DFT results

[r²SCAN] an O vacancy near the interface of Al2O3 on In-terminated InP(001), 3.5 Å into the amorphous Al2O3 from interface 1, the upper cation-terminated (001) face of InP against Al2O3, at a site bonded to 3 Al (remark: one site in one model; one charge is only metastable; includes a wider rearrangement of the stack; a lower structure may be missing; the same calculation in HSE06 missed its lab check): (+2/+1) charge transition level above the VBM of InP = 2.15 eV, (+2/0) charge transition level above the VBM of InP = 1.37 eV